Simulation summary

At the r2SCAN level, La₁₂Ru₂Cu₂Ag₃ (#71) shows a volume of 29.6 Å³ per atom.
At the r2SCAN level, ScAuGe (#187) shows a net moment of 0.00 μB per atom.